{"compound": "O interstitial in an amorphous In-Ga mixed oxide (In:Ga = 1:5 by moles of metal)", "system": "at a site where it rests at charge 0 as a peroxide ion, with O bonded to Ga at 1.89 Å, In at 2.19 Å, and O bonded to Ga at 1.92 Å, Ga at 1.99 Å, Fermi level at the conduction band minimum, against ½O2", "method": "HSE06", "remark": "a learned potential made the glass; not checked against measurements, and a related check on crystals missed; a single hole may be bound too weakly; one site in one model; a lower form of another sort isn't counted", "defect formation energy, q = -1 [eV]": 0.09}
{"compound": "CCHCH2CCCH2CH2CO adsorbed on Ir(211)", "method": "r2SCAN+rVV10//rev-vdW-DF2", "remark": "the same calculation in rev-vdW-DF2 missed its lab check", "formation energy taking CH4(g), H2O(g) and H2(g) as reference states [eV]": 7.06}
{"compound": "interstitial O in amorphous In-Ga-Zn oxide (In:Ga:Zn = 1:1:2)", "system": "at a site where it rests at charge 0 as a peroxide ion, with O bonded to Ga at 1.90 Å, In at 2.47 Å, and O bonded to Ga at 1.89 Å, Zn at 2.03 Å, Fermi level at the conduction band minimum, against ½O2", "method": "HSE06 (relaxed in HSE06)", "remark": "a learned potential made the glass; not checked against measurements, and a related check on crystals missed; one site in one model; a lower form of another sort isn't counted", "defect formation energy, q = -1 [eV]": 0.98}
{"compound": "cyclic C(C(CH2)2)CH(O)CHC(CH2)CHCH adsorbed on Ru(0001)", "method": "r2SCAN+rVV10//rev-vdW-DF2", "remark": "the same calculation in rev-vdW-DF2 missed its lab check", "formation energy taking CH4(g), H2O(g) and H2(g) as reference states [eV]": 7.98}
{"compound": "surface-bound Ti(CH3CH(CH3)O) on Al3Ti (110), Al-terminated", "method": "r2SCAN+rVV10//rev-vdW-DF2", "remark": "the same calculation in rev-vdW-DF2 missed its lab check", "formation energy w.r.t. Ti(s) + CH4(g) + H2O(g) + H2(g) [eV]": 0.63}
{"compound": "N-doped amorphous In-Ga-O (one N_O, In:Ga = 1:2)", "system": "parent site O, CN = 3: Ga 1.78 Å, In 2.05 Å, In 2.12 Å, Fermi level: CBM, references: ½N2, ½O2", "method": "HSE06", "remark": "a learned potential made the glass; not checked against measurements, and a related check on crystals missed; one site in one model; includes a lasting rearrangement of the glass", "defect formation energy, q = +1 [eV]": 6.73}
{"compound": "CH2C(C)CH on Mo(111)", "method": "RPBE//rev-vdW-DF2", "remark": "the same calculation in rev-vdW-DF2 missed its lab check", "formation energy with CH4(g) and H2(g) as reference states [eV]": 4.53}
{"compound": "O-O dimer formed by self-trapped holes (peroxide, defect charge +2) in an amorphous oxide with cation ratio In:Ga:Zn = 1:4:1", "system": "on atoms up to a few Å from a valence-band-edge O atom initially bound to Ga at 1.90 Å and to Zn at 1.91 and 1.98 Å, Fermi energy at the conduction band edge, with respect to the perfect film", "method": "DD-PBE0", "remark": "a learned potential made the glass; not checked against measurements, and a related check on crystals missed; one site in one model; includes a lasting rearrangement of the glass", "defect formation energy, q = +2 [eV]": 5.67}
{"compound": "cyclo[CH(O)CHCHCHCH] adsorbed on Rh(111)", "method": "r2SCAN+rVV10//rev-vdW-DF2", "remark": "the same calculation in rev-vdW-DF2 missed its lab check; the slab's lower magnetic state isn't used", "formation energy taking H2O(g), CH4(g) and H2(g) as reference states [eV]": 5.28}
{"compound": "interstitial N2 in low-density a-InGaZnO4 (5.53 g/cm³)", "system": "next to a void, where at charge 0 it settles as molecular N2, both N atoms lacking metal bonds, Fermi level at the bottom of the conduction band, N2 gas as the reference state", "method": "HSE06", "remark": "a learned potential made the glass; not checked against measurements; without dispersion; one site in one model; includes a lasting rearrangement of the glass", "defect formation energy, q = 0 [eV]": 0.67}
{"compound": "SiHF2 adsorbed on Ni/Si-terminated NiSi(010) (axes b < a < c)", "method": "optB88-vdW//rev-vdW-DF2", "remark": "the same calculation in rev-vdW-DF2 missed its lab check", "formation energy taking HF(g), SiH4(g) and H2(g) as reference states [eV]": -3.37}
{"compound": "F on O's site in amorphous In-Ga-Zn oxide (In:Ga:Zn = 5:1:3)", "system": "at an O site originally bonded to In at 2.07 Å, Zn at 2.15 Å, In at 2.23 Å, In at 2.34 Å, Fermi level at the conduction band minimum, against ½F2 and ½O2", "method": "DD-PBE0", "remark": "a learned potential made the glass; not checked against measurements; one site in one model; may include the glass's own relaxation; includes a lasting rearrangement of the glass", "defect formation energy, q = -1 [eV]": 0.00}
{"compound": "Al(C2H5)(hfac) adsorbed on Al-terminated θ-CuAl2(001)", "system": "hfac: hexafluoroacetylacetonate", "method": "optB88-vdW//rev-vdW-DF2", "remark": "the same calculation in rev-vdW-DF2 missed its lab check", "formation energy E_f with respect to solid aluminum and gaseous CH4, H2O, HF and H2 [eV]": 6.29}
{"compound": "F on O's site in amorphous In-Ga-Zn oxide (In:Ga:Zn = 1:3:2)", "system": "at an O site originally bonded to Ga at 1.86 Å, Ga at 1.89 Å, In at 2.19 Å, Fermi level at the conduction band minimum, against ½F2 and ½O2", "method": "r2SCAN", "remark": "a learned potential made the glass; not checked against measurements; one site in one model", "defect formation energy, q = +1 [eV]": -0.53}
{"compound": "adsorbed NH2N on N/Ti-terminated TiN(100)", "method": "optB88-vdW//rev-vdW-DF2", "remark": "the same calculation in rev-vdW-DF2 missed its lab check", "formation energy with NH3(g) and H2(g) as reference states [eV]": 1.70}
{"compound": "F on O's site in amorphous In-Ga oxide (In:Ga = 1:1)", "system": "at an O site originally bonded to Ga at 1.89 Å, Ga at 1.92 Å, In at 2.16 Å, Ga at 2.20 Å, Fermi level at the conduction band minimum, against ½F2 and ½O2", "method": "HSE06", "remark": "a learned potential made the glass; not checked against measurements; one site in one model", "defect formation energy, q = +1 [eV]": -0.90}
{"compound": "CH3C(CH2)C(CH2)CH2 on Al-terminated RuAl(100)", "method": "optB88-vdW//rev-vdW-DF2", "remark": "the same calculation in rev-vdW-DF2 missed its lab check", "formation energy with CH4(g) and H2(g) as reference states [eV]": 4.13}
{"compound": "CH2NCH2 adsorbate on the silicon-terminated (112) face of tetragonal-phase WSi2", "method": "rev-vdW-DF2", "remark": "this method missed its lab check", "formation energy taking CH4(g), NH3(g) and H2(g) as reference states [eV]": 1.42}
{"compound": "adsorbed Hf(NH3)I3 on Hf/N-terminated HfN(100)", "method": "RPBE//rev-vdW-DF2", "remark": "the same calculation in rev-vdW-DF2 missed its lab check; the program warned about an electronic state", "formation energy w.r.t. Hf(s) + HI(g) + NH3(g) + H2(g) [eV]": -5.85}
{"compound": "atomic N adsorbed on Cu(111)", "method": "RPBE//rev-vdW-DF2", "remark": "the same calculation in rev-vdW-DF2 missed its lab check", "formation energy with NH3(g) and H2(g) as reference states [eV]": 2.53}
{"compound": "Pt(CH2)(CH3) on Pt(111)", "method": "RPBE//rev-vdW-DF2", "remark": "the same calculation in rev-vdW-DF2 missed its lab check", "formation energy with Pt(s), CH4(g) and H2(g) as reference states [eV]": 2.05}
{"compound": "CH3CH2CH2CH2 on Si-terminated NbSi2(10-12)", "method": "RPBE//rev-vdW-DF2", "remark": "the same calculation in rev-vdW-DF2 missed its lab check", "formation energy with CH4(g) and H2(g) as reference states [eV]": 2.81}
{"compound": "N-doped amorphous In-Zn-O (one N_O, In:Zn = 1:5)", "system": "mean over sites, EF = E_CBM, vs. ½N2 and ½O2", "method": "HSE06", "remark": "a learned potential made the glass; not checked against measurements, and a related check on crystals missed; a single hole may be bound too weakly", "defect formation energy, q = 0 [eV]": 4.74}
{"compound": "Al(N(CH3)2)F adsorbed on Al-terminated Al3Ta(110)", "method": "r2SCAN+rVV10//rev-vdW-DF2", "remark": "the same calculation in rev-vdW-DF2 missed its lab check", "formation energy E_f with respect to solid aluminum and gaseous CH4, NH3, HF and H2 [eV]": -1.17}
{"compound": "F on O's site in amorphous In-Zn oxide (In:Zn = 1:3)", "system": "at an O site originally bonded to Zn at 1.98 Å, Zn at 2.03 Å, Zn at 2.04 Å, In at 2.06 Å, Fermi level at the conduction band minimum, against ½F2 and ½O2", "method": "r2SCAN", "remark": "a learned potential made the glass; not checked against measurements; one site in one model", "defect formation energy, q = +1 [eV]": -1.71}
{"compound": "CCC/δ-Ni2Si(100) (Ni-terminated, axes b < a < c)", "method": "RPBE//rev-vdW-DF2", "remark": "the same calculation in rev-vdW-DF2 missed its lab check", "formation energy with CH4(g) and H2(g) as reference states [eV]": 7.02}
{"compound": "N on O's site in amorphous In-Zn oxide (In:Zn = 2:1)", "system": "at an O site originally bonded to In at 2.13 Å, In at 2.17 Å, In at 2.18 Å, In at 2.24 Å, Fermi level at the conduction band minimum, against ½N2 and ½O2", "method": "r2SCAN", "remark": "a learned potential made the glass; not checked against measurements, and a related check on crystals missed; one site in one model; in a larger cell the conduction band may take its electrons", "defect formation energy, q = -1 [eV]": 4.74}
{"compound": "a-In-Ga-Zn-O (In:Ga:Zn = 4:1:1) containing an H_i defect", "system": "averaged across sites, EF at the CBM, relative to half the H2 energy", "method": "r2SCAN", "remark": "a learned potential made the glass; not checked against measurements; some of its traps are shallow in r2SCAN, and may ionise in a larger cell", "defect formation energy, q = -1 [eV]": 0.97}
{"compound": "Mo(CH3NCH2) adsorbed on Si-terminated Mo3Si(110)", "method": "r2SCAN+rVV10//rev-vdW-DF2", "remark": "the same calculation in rev-vdW-DF2 missed its lab check", "formation energy w.r.t. Mo(s) + CH4(g) + NH3(g) + H2(g) [eV]": 2.50}
{"compound": "Ni(acac) adsorbed on Al/Ni-terminated NiAl(110) precovered with 6.4 O per nm²", "system": "0.94 nm² cell, acac: acetylacetonate", "method": "r2SCAN+rVV10//rev-vdW-DF2", "remark": "the same calculation in rev-vdW-DF2 missed its lab check on clean surfaces; the surface itself rearranges; the search may have missed a lower arrangement of the layer", "formation energy w.r.t. Ni(s) + CH4(g) + H2O(g) + H2(g) [eV]": 4.96, "ΔΔE_ads vs. clean surface (positive = weaker binding) [eV]": -0.24}
{"compound": "V_O near the Si4O5N2/Si(001) interface", "system": "depth 4.8 Å in a-Si4O5N2 from interface 2, site with 2 Si bonds, Fermi level at the Si valence-band maximum, referenced to O2 molecules", "method": "HISS", "remark": "one site in one model; probably a metastable form; not converged with the cell's size; not checked against measurements", "formation energy (q = +2) [eV]": 6.08}
{"compound": "one extra H2O molecule (intact or dissociated into two OH groups) in amorphous In-Ga-Zn-O (In:Ga:Zn = 2:1:1)", "system": "at a site beside a void where it rests at charge 0 as two hydroxyls, with O bonded to Zn at 2.06 Å, In at 2.11 Å, and O bonded to Ga at 1.85 Å, Zn at 2.04 Å, Fermi level at the conduction band minimum, against water vapour", "method": "r2SCAN", "remark": "a learned potential made the glass; not checked against measurements, and a related check on crystals missed; without dispersion; one site in one model", "defect formation energy, q = 0 [eV]": -1.35}